Simulation summary

DSH gives C4H8N2O2Se (P-1) a theoretical band gap of 5.0 eV.
GFN1-xTB (tight binding) predicts that 21H-silicon carbide (P3m1) (ε_biax = +1% in the (0001) plane) has a theoretical band gap of 2.0 eV. Experiment gives unstrained SiC (phase not stated) a band gap of 3.0 eV (indirect, at low temperature).
r2SCAN predicts that PbZn2O3 (Immm) has a formation energy of -1.3 eV per atom.
GFN1-xTB (tight binding) predicts that GaAl2P3 (Cc) (-1% axial strain in the [100] direction) has an energy relative to the unstrained cell of 0.638 meV/atom and a uniaxial stress, positive in tension of -0.978 GPa.
HSE12s predicts that L12 TiPd3 (-3.6% axial strain in the [111] direction) has a density of states within about 0.2 eV of the Fermi level of 0.252 states/eV per atom and a mean Fermi velocity of 5.266 10⁵ m/s.
PBEsol predicts that Zr2MoGe2 (P4/mbm) has a volume of 17 Å³ per atom.
r²SCAN-L gives SrCaNi8Sn4 (I422) a density of states within about 0.4 eV of the Fermi level of 0.743 states/eV per atom.
r2SCAN predicts that Nb3W2Mo3 (Immm) (ε_biax = -1% in the (001) plane) has a lattice constant a of 3.170 Å, a lattice constant b of 4.470 Å, a lattice constant c of 18.40 Å, a density of 11.90 g/cm³, a mean distance to the nearest neighbour of 2.725 Å and a shortest distance from Nb to its first shell of neighbours of 2.740 Å.
HSE06+D3 gives CO2-III (Cmce) (-1.2% uniaxial strain along [100]) a theoretical band gap of 8.3 eV.
HSE06 predicts that MgYAu2 (P63/mmc) has a theoretical band gap of 0.0 eV.
rSCAN gives half-Heusler TiPtGe (F-43m) (+1.5% uniaxial strain along [110], other dimensions held) (remark: doubtful) an electron effective mass of 0.57 electron masses.
HSE06 predicts that Ni4Pd3 (I4/mmm) has a magnetic moment of 0.6 μB per atom.
r2SCAN gives Bi4Ti3O12 (I4/mmm) (remark: doubtful: it includes the strain energy of another functional's geometry) a formation energy of -2.3 eV per atom.
r²SCAN+D3(BJ)-ATM predicts that TaRuW2Mo2 (I4/mmm) has a density of states within about 0.4 eV of the Fermi level of 0.899 states/eV per atom.
PET-MAD-S 1.6 (machine-learned potential) predicts that Au3AsS4 (Pmn21) has a formation energy of 0.0 eV per atom.
r²SCAN50 predicts that chalcopyrite ZnSiP2 (I-42d) (-1.6% biaxial strain in the (001) plane) has a theoretical smallest direct gap of 4.258 eV. In the lab, unstrained ZnSiP2 (I-42d) shows a smallest direct gap of 2.96 eV (300 K, electroreflectance).